DFT results

Formula & Space group & System & Method & Remark & Principal ¹⁷O hyperfine value (smallest in size) [MHz] & Principal ¹⁷O hyperfine value (middle in size) [MHz] & Principal ¹⁷O hyperfine value (largest in size) [MHz] & Core-polarization part of the isotropic ¹⁷O hyperfine coupling [MHz] \\
\hline
monoclinic HfO$_{2}$ & P2$_{1}$/c & Mg replacing Hf next to a H interstitial defect (Mg$_{Hf}$–H$_{i}$), charge 0, spin 1/2, about C1 symmetry, nucleus: O with 1 H at 1.69 Å, 2 Hf at 2.06 to 2.10 Å and 1 Mg at 2.11 Å, 2.7 Å from the atom with the most spin & HSE06 & this charge is never the stable one & -2.24 & -2.41 & -20.4 & 4.86 \\
beta-Ga2O3 & C2/m & interstitial O next to interstitial O, charge +1, spin 1/2, about C1 symmetry, nucleus: O with 1 O at 1.31 Å and 2 Ga at 2.03 to 2.08 Å, 1.31 Å from the atom with the most spin & HSE06 & this charge is never the stable one & 28.4 & 32.7 & -189 & 59.9 \\
rutile GeO2 & P42/mnm & F on O's site next to a vacancy of Ge, charge -2, spin 1/2, about Cs symmetry, nucleus: O with 2 Ge at 1.91 Å, with the most spin & HSE06 & - & 80.2 & 84.0 & -317 & 113 \\
InGaZnO$_{4}$ & P2/m & P replacing O (P$_{O}$), Ga and Zn ordered in rows, charge +2, spin 1/2, on the O site with 2 Ga and 2 Zn at a mean 2.03 Å, about C1 symmetry, nucleus: O with 1 Ga at 1.96 Å and 3 In at 2.18 to 2.33 Å, 2.77 Å from the atom with the most spin & HSE06 & this charge is never the stable one & -3.27 & -3.56 & -22.2 & 5.00 \\
alpha-Al$_{2}$O$_{3}$ & R$\bar{3}$c & C replacing Al next to a H interstitial defect (C$_{Al}$–H$_{i}$), charge +1, spin 1/2, about C1 symmetry, nucleus: O with 1 C at 1.38 Å and 3 Al at 1.97 to 2.17 Å, 1.38 Å from the atom with the most spin & HSE06 & this charge is never the stable one & 0.22 & -2.35 & -44.1 & 8.89 \\
quartz (SiO$_{2}$) & P3$_{2}$21 & Mg replacing Si (Mg$_{Si}$), charge -1, spin 1/2, about C1 symmetry, nucleus: O with 1 Si at 1.65 Å and 1 Mg at 2.01 Å, with the most spin & HSE06 & HSE06, which gave the structure, may spread the hole too far & 71.1 & 72.1 & -269 & 94.7 \\
tetragonal SrTiO$_{3}$ & I4/mcm & Cu replacing Ti (Cu$_{Ti}$), charge -2, spin 1/2, about C1 symmetry, nucleus: O with 1 Ti at 1.86 Å, 1 Cu at 1.98 Å and 4 Sr at 2.69 to 2.78 Å, 1.98 Å from the atom with the most spin, mean of 2 alike & HSE06 & some of the distortion may be the host's own & -40.3 & -40.3 & -70.1 & 7.47 \\
HfSiO$_{4}$ & I4$_{1}$/amd & O vacancy next to a H interstitial defect (V$_{O}$–H$_{i}$), charge 0, spin 1/2, about Cs symmetry, nucleus: O with 1 Si at 1.62 Å and 2 Hf at 2.10 to 2.24 Å, 4.41 Å from the atom with the most spin, mean of 2 alike & HSE06 & this charge is never the stable one & -19.4 & -19.7 & -27.0 & 1.46 \\
bixbyite Y$_{2}$O$_{3}$ & - & O self-interstitial (O$_{i}$), charge +1, spin 1/2, about C1 symmetry, nucleus: O with 1 O at 1.32 Å and 3 Y at 2.29 to 2.97 Å, part of the defect and with the most spin & HSE06 & - & 47.6 & 49.9 & -232 & 77.7 \\
A-type La$_{2}$O$_{3}$ & - & C replacing La (C$_{La}$), charge +3, spin 1, about C1 symmetry, nucleus: O with 4 La at 2.34 to 2.43 Å, 6.4 Å from the atom with the most spin & HSE06 & a lower, rearranged state exists; not fully relaxed & 0.47 & 0.51 & -8.12 & 2.36 \\
monoclinic ZrO2 & P21/c & Fe on Zr's site, charge +2, spin 3, about C1 symmetry, nucleus: O with 1 Fe at 1.80 Å and 2 Zr at 2.18 to 2.21 Å, 1.8 Å from the atom with the most spin & HSE06 & - & 1.72 & -4.64 & -11.7 & 2.99 \\
rutile (TiO$_{2}$) & - & Al replacing Ti next to an O vacancy (Al$_{Ti}$–V$_{O}$), charge +2, spin 1/2, about C1 symmetry, nucleus: O with 1 Al at 1.92 Å and 2 Ti at 2.18 to 2.20 Å, with the most spin & HSE06 & - & 76.4 & 77.6 & -317 & 113 \\
B4 ZnO & - & Ga replacing Zn next to a Zn vacancy (Ga$_{Zn}$–V$_{Zn}$), charge +1, spin 1, about Cs symmetry, nucleus: O with 3 Zn at 1.89 to 1.91 Å, 3.49 Å from the atom with the most spin & HSE06 & - & -0.39 & -1.19 & -10.2 & 2.94 \\